aqueous cleavage of the Si-O bond of Si(SiH3)3-OH (a cluster model of silicon) by acid hydrolysis with H3O⁺, 3 additional explicit H₂O, etchant at 1 mol L⁻¹, associative reaction path by DLPNO-CCSD(T)/CBS//B3LYP-D4 plus ωB97M-V/SMD solvation (remark: this method missed its lab check; no saddle was found, so a constrained structure stands in for it; in ωB97M-V/SMD it lies below a neighboring minimum, so is no barrier from that side; probably too high, as the hydronium must stay beside the bond) => Gibbs energy of the first transition state relative to the separated reactants (Si-O forms, 25 °C) 79.9 kJ/mol
H3PO4-mediated Si–O bond hydrolysis in Si(OSiH3)(OH)2–OH (SiO2 cluster model) in water, 3 additional explicit H₂O, etchant at 1 mol L⁻¹, associative reaction path by LC-ωPBE-D3(BJ)/SMD//B3LYP-D4 (remark: this method missed its lab check; in ωB97M-V/SMD it lies below a neighboring minimum, so is no barrier from that side) => Gibbs energy of the first transition state relative to the separated reactants (Si-O forms and H transfer, 25 °C) 65.9 kJ/mol, Gibbs energy of the second transition state relative to the separated reactants (Si-O breaks and 2 H transfers, 25 °C) 74.3 kJ/mol
cleavage of the Ge-Ge linkage in the Ge cluster model GeH(GeH3)2-GeH3 by aqueous HF together with H3O⁺, cluster + 3 explicit waters, 1 mol dm⁻³ etchant as a preassociated complex, dissociative by PBE0-D3(BJ)/SMD//B3LYP-D4 (remark: this method missed its lab check) => Gibbs energy of the first transition state relative to the separated reactants (Ge-Ge breaks and 2 H transfers, 25 °C) 170.5 kJ/mol, Gibbs energy of the intermediate relative to the separated reactants (with the bond broken and nothing in its place, 25 °C) 132.7 kJ/mol, Gibbs energy of the product complex relative to the separated reactants (25 °C) 48.0 kJ/mol
the aqueous cleavage of the Si-C bond of SiF3-C6H5 (a cluster model of a low-k film, as made or after a plasma) by HF2⁻, 3 further explicit waters, etchant at 1 mol/L, associative path by r²SCAN-D4/SMD//B3LYP-D4 (remark: this method missed its lab check; no saddle was found, so a constrained structure stands in for it) => Gibbs energy of the first transition state relative to the separated reactants (Si-F forms, 25 °C) 27.6 kJ/mol
In-As hydrolysis step in acidic wet etching of InAs (modeled by the In(OH)2(H2O)-AsH2 cluster) with aqueous H3O⁺, hydrolytic pathway, 1 M etchant, 3 added explicit waters by ωB97M-V/C-PCM//B3LYP-D4 (remark: this method missed its lab check; includes the metal's uptake of water; the metal may hold too few waters) => Gibbs energy of the first transition state relative to the separated reactants (3 H transfers, 25 °C) 58.0 kJ/mol, Gibbs energy of the intermediate relative to the separated reactants (with the bond whole and no new group other than water on the metal, 25 °C) -1.0 kJ/mol, Gibbs energy of the second transition state relative to the separated reactants (In-As breaks, 25 °C) 15.2 kJ/mol, Gibbs energy of the product complex relative to the separated reactants (25 °C) 0.6 kJ/mol
wet-chemical oxidation by aqueous ClO⁻ of the Si-H bond in SiF3-H, reactants plus 3 explicit H2O, etchant conc. 1 M, multistep oxidative route by r²SCAN-D4/SMD//B3LYP-D4 (remark: this method missed its lab check; no saddle was found, so a constrained structure stands in for it) => Gibbs energy of the first transition state relative to the separated reactants (Si-O forms, 25 °C) 28.3 kJ/mol
reaction Si(SiH3)F2-SiH3 + HF2⁻ (Si-Si cleavage, aqueous, Si cluster model), microsolvated with 1 extra H2O, 1 mol·L⁻¹ etchant, associative (via adduct) by LC-ωPBE-D3(BJ)/SMD//B3LYP-D4 (remark: this method missed its lab check; no saddle was found, so a constrained structure stands in for it; in ωB97M-V/SMD it lies below a neighboring minimum, so is no barrier from that side; with so few waters the separated reactants lie too high, so the etchant seems too reactive) => Gibbs energy of the first transition state relative to the separated reactants (Si-F forms and H transfer, 25 °C) 32.2 kJ/mol
H2SO4-assisted hydrolysis of the Si–N bond in the silicon nitride cluster model Si(NHSiH3)2F-NHSiH3 in aqueous solution, microsolvated by 3 additional H2O, c(preassociated etchant) = 1 mol/L, associative path by LC-ωPBE-D3(BJ)/SMD//B3LYP-D4 (remark: this method missed its lab check; no saddle was found, so a constrained structure stands in for it) => Gibbs energy of the first transition state relative to the separated reactants (Si-O forms, 25 °C) 29.1 kJ/mol
H2O2-induced oxidation in water of the In–As linkage in an In(OH)2(H2O)–AsH2 cluster representing InAs, stepwise oxidation, etchant concentration 1 mol/L, no extra explicit H2O by ωB97M-V/C-PCM//B3LYP-D4 (remark: this method missed its lab check; probably too high, as this functional overestimates saddles with a long O-O bond; includes the metal's uptake of water; the metal may hold too few waters) => Gibbs energy of the first transition state relative to the separated reactants (As-O forms, O-O breaks and H transfer, 25 °C) 134.2 kJ/mol
the aqueous cleavage of the Hf-O bond of Hf(OH)3-OHf(OH)3 (a cluster model of HfO2) by H3PO4, no further explicit waters, etchant at 1 mol/L, a path on which the metal first binds the new group by ωB97M-V/SMD//B3LYP-D4 (remark: this method missed its lab check; in ωB97M-V/SMD it lies below a neighboring minimum, so is no barrier from that side; includes the metal's uptake of water; the metal may hold too few waters; forms with a further bridge, which can be much lower, were left out) => Gibbs energy of the first transition state relative to the separated reactants (Hf-O forms, 25 °C) -21.5 kJ/mol, Gibbs energy of the second transition state relative to the separated reactants (H transfer, 25 °C) -33.6 kJ/mol, Gibbs energy of the third transition state relative to the separated reactants (H transfer, 25 °C) -58.5 kJ/mol
aqueous-phase H2O2 oxidation of the Si(OH)3-SiH(SiH3)2 cluster model of Si at its Si-Si bond, reactants plus 3 explicit H2O, etchant conc. 1 M, multistep oxidative route by ωB97M-V/C-PCM//B3LYP-D4 (remark: this method missed its lab check; in ωB97M-V/SMD it lies below a neighboring minimum, so is no barrier from that side) => Gibbs energy of the first transition state relative to the separated reactants (Si-O forms and H transfer, 25 °C) 73.4 kJ/mol
aqueous cleavage of the Ga-N bond of Ga(OH)2(H2O)-NHGa(OH)2(H2O) (a cluster model of GaN) by NH2OH (by its O), 3 additional explicit water molecules, 1 M etchant, pathway in which the metal first binds the incoming group by ωB97M-V/C-PCM//B3LYP-D4 (remark: this method missed its lab check; includes the metal's uptake of water; the metal may hold too few waters; forms with a further bridge, which can be much lower, were left out) => Gibbs energy of the first transition state relative to the separated reactants (Ga-O forms, 25 °C) 17.1 kJ/mol
oxidation of the Si–H bond in the silicon cluster model Si(SiH3)2(OH)–H by aqueous H2O2, reactants plus 3 explicit H2O, etchant conc. 1 M, multistep oxidative route by PBE0-D3(BJ)/SMD//B3LYP-D4 (remark: this method missed its lab check; in ωB97M-V/SMD it lies below a neighboring minimum, so is no barrier from that side) => Gibbs energy of the first transition state relative to the separated reactants (Si-O forms and H transfer, 25 °C) 66.0 kJ/mol
Ga–As bond cleavage in Ga(OH)2(H2O)-AsH2 (GaAs cluster model) by acetic acid in aqueous solution, 3 additional explicit water molecules, 1 M etchant, pathway in which the metal first binds the incoming group by ωB97M-V/SMD//B3LYP-D4 (remark: this method missed its lab check; in ωB97M-V/SMD it lies below a neighboring minimum, so is no barrier from that side; includes the metal's uptake of water; the metal may hold too few waters) => Gibbs energy of the first transition state relative to the separated reactants (Ga-O forms and H transfer, 25 °C) -8.1 kJ/mol
reaction SiHF2-SiH3 + NH2O⁻ (Si-Si cleavage, aqueous, Si cluster model), 3 additional explicit H₂O, etchant at 1 mol L⁻¹, associative reaction path by r²SCAN-D4/SMD//B3LYP-D4 (remark: this method missed its lab check; no saddle was found, so a constrained structure stands in for it) => Gibbs energy of the first transition state relative to the separated reactants (Si-O forms, 25 °C) 22.9 kJ/mol
the aqueous cleavage of the Ge-Ge bond of GeH2(GeH3)-GeH3 (a cluster model of germanium) by F⁻, 2 further explicit waters, etchant at 1 mol/L, direct path with no adduct by PBE0-D3(BJ)/SMD//B3LYP-D4 (remark: this method missed its lab check; no saddle was found, so a constrained structure stands in for it; in ωB97M-V/SMD it lies below a neighboring minimum, so is no barrier from that side) => Gibbs energy of the first transition state relative to the separated reactants (Ge-F forms and Ge-Ge breaks, 25 °C) 128.7 kJ/mol
the aqueous oxidation of the Si-Si bond of SiH(OSiH3)(SiH3)-SiH3 (a cluster model of silicon's native oxide) by H2O2 with NH3, 3 further explicit waters, etchant at 1 mol/L, its parts already together, multistep oxidation by ωB97M-V/SMD//B3LYP-D4 (remark: this method missed its lab check; in ωB97M-V/SMD it lies below a neighboring minimum, so is no barrier from that side) => Gibbs energy of the first transition state relative to the separated reactants (Si-O forms and H transfer, 25 °C) 31.5 kJ/mol
Si–Si bond scission in SiH2F-SiH3 (Si cluster model) by aqueous F⁻ in the presence of NH4⁺, microsolvated by 3 additional H2O, c(preassociated etchant) = 1 mol/L, associative path by ωB97M-V/C-PCM//B3LYP-D4 (remark: this method missed its lab check; no saddle was found, so a constrained structure stands in for it) => Gibbs energy of the first transition state relative to the separated reactants (Si-F forms, 25 °C) 36.2 kJ/mol
aqueous cleavage of the Si-P bond of SiF3-PH2 (a cluster model of phosphorus-doped silicon) by F⁻, 3 additional explicit H₂O, etchant at 1 mol L⁻¹, associative reaction path by ωB97M-V/SMD//B3LYP-D4 (remark: this method missed its lab check; no saddle was found, so a constrained structure stands in for it; in ωB97M-V/SMD it lies below a neighboring minimum, so is no barrier from that side) => Gibbs energy of the first transition state relative to the separated reactants (Si-F forms, 25 °C) 34.6 kJ/mol
reaction SiF3-SiH3 + NH2O⁻ (Si-Si cleavage, aqueous, Si cluster model), 3 additional explicit H₂O, etchant at 1 mol L⁻¹, associative reaction path by LC-ωPBE-D3(BJ)/SMD//B3LYP-D4 (remark: this method missed its lab check; no saddle was found, so a constrained structure stands in for it) => Gibbs energy of the first transition state relative to the separated reactants (Si-N forms, 25 °C) 40.5 kJ/mol
the aqueous cleavage of the Si-H bond of SiH(GeH3)(OH)-H (a cluster model of SiGe) by F⁻, 3 further explicit waters, etchant at 1 mol/L, associative path by LC-ωPBE-D3(BJ)/SMD//B3LYP-D4 (remark: this method missed its lab check; no saddle was found, so a constrained structure stands in for it) => Gibbs energy of the first transition state relative to the separated reactants (Si-F forms, 25 °C) 50.2 kJ/mol, Gibbs energy of the second transition state relative to the separated reactants (Si-H breaks, 25 °C) 93.3 kJ/mol
H3PO4 attack on a SiF3-OSiH3 cluster representing SiO2 with Si–O bond rupture in aqueous medium, microsolvated with 1 extra H2O, 1 mol·L⁻¹ etchant, associative (via adduct) by LC-ωPBE-D3(BJ)/SMD//B3LYP-D4 (remark: this method missed its lab check; in ωB97M-V/SMD it lies below a neighboring minimum, so is no barrier from that side) => Gibbs energy of the first transition state relative to the separated reactants (Si-O forms, 25 °C) 24.6 kJ/mol, Gibbs energy of the third transition state relative to the separated reactants (H transfer, 25 °C) 26.7 kJ/mol
Si–Si bond cleavage in Si(SiH3)2F-SiH3 (a cluster model of silicon) via acid hydrolysis with aqueous H3O⁺, 3 additional explicit H₂O, etchant at 1 mol L⁻¹, associative reaction path by ωB97M-V/C-PCM//B3LYP-D4 (remark: this method missed its lab check; no saddle was found, so a constrained structure stands in for it; probably too high, as the hydronium must stay beside the bond) => Gibbs energy of the first transition state relative to the separated reactants (Si-O forms, 25 °C) 123.6 kJ/mol
HF attack on an Y(OH)F(H2O)-OY(OH)2(H2O) cluster representing Y2O3 with Y–O bond rupture in aqueous medium, 3 additional explicit water molecules, 1 M etchant, pathway in which the metal first binds the incoming group by PBE0-D3(BJ)/SMD//B3LYP-D4 (remark: this method missed its lab check; includes the metal's uptake of water; the metal may hold too few waters; forms with a further bridge, which can be much lower, were left out) => Gibbs energy of the first transition state relative to the separated reactants (Y-F forms, 25 °C) -71.5 kJ/mol, Gibbs energy of the intermediate relative to the separated reactants (with the bond whole and a new group other than water on the metal, 25 °C) -105.7 kJ/mol, Gibbs energy of the second transition state relative to the separated reactants (Y-O breaks, 25 °C) -81.2 kJ/mol